r2SCAN meta-GGA gives Rh2YLa2 (space group P4/mbm, tetragonal) an atomic volume of 25 Å3/atom.
r²SCAN+U predicts that CrAg3F7 (space group Cm, monoclinic) has a shear modulus of elasticity of 14.4 GPa, a Young's modulus of 40.0 GPa, a negative ratio of transverse to axial strain of 0.39, a crystallographic density Dx of 5.68 g/cc, a bulk modulus of elasticity of 58.4 GPa and a Ranganathan–Ostoja-Starzewski anisotropy index of 0.87.